rev-vdW-DF2 predicts that an ordered monolayer of the carboxylic acid C13H23F3O2 (R-COOH → RCOO* + H*, R = 12,12,12-trifluorododecyl, H* on a surface anion) on bare monoclinic ZrO2(-111) (4.51 molecules per nm², 2 per cell) (remark: not checked against measurements) has a reaction energy per molecule relative to the uncoated surface and gas-phase molecules (negative = favorable) of -2.64 eV and a ΔE$_{rxn}$ per unit area (vs uncoated surface + gas, negative if exothermic) of -11.9 eV/nm².